Simulation summary

C interstitial at the asymmetric Σ75 (3 -4 0)/(2 -11 10) grain boundary in fcc Rh (misorientation 52.2°), ML-potential energy ranking 17 of 141 (1 = lowest energy), solute loading 0.92 atoms per nm² | DFT (PBEsol) (remark: not checked against measurements) | solute energy relative to that at its most favourable site in bulk Rh (negative values indicate a segregation tendency) -0.59 eV